Simulation summary

crystal  system  method  remark  result
the reaction SiI2N(C(CH3)(NCH3))(CH3)* → Me-amd* + SiI2* on Si-terminated MnP-type RhSi(011) (axes b < a < c)  Me-amd: N,N'-dimethylacetamidinate  RPBE//rev-vdW-DF2  not checked against measurements  ΔE_r (each adsorbed species calculated separately) -0.63 eV
isolated neutral Y–Sb diatomic system  in the lowest electronic state located  scalar-relativistic r2SCAN  -  energy difference ΔE between the second-lowest and lowest electronic configurations found at a separation of 0.8 Å 0.82 eV; energy difference ΔE between the second-lowest and lowest electronic configurations found at a separation of 0.9 Å 0.80 eV; energy difference ΔE between the second-lowest and lowest electronic configurations found at a separation of 1 Å 0.78 eV; energy difference ΔE between the second-lowest and lowest electronic configurations found at a separation of 1.1 Å 0.74 eV; energy difference ΔE between the second-lowest and lowest electronic configurations found at a separation of 1.2 Å 0.67 eV; energy difference ΔE between the second-lowest and lowest electronic configurations found at a separation of 1.3 Å 0.06 eV